| Formula | Symmetry | Case | Method | E_vac − E_CBM [eV] |
|---|---|---|---|---|
| Hf3S5Se | Cm | two-dimensional (2D) nanosheet, 2L | PBE+D3(BJ) | 5.17 |
| Ga2Se3 | - | slab model of the (010) surface, roughly 12 Å in thickness, outermost Se sites occupied by S | PBEsol | 4.17 |
| LaSO | Cmce | (110) surface, 10.7 Å film | PBEsol | 1.83 |
| MgO | - | slab model of the (110) surface, roughly 10 Å in thickness, outermost Mg sites occupied by Zn | r²SCAN | 4.26 |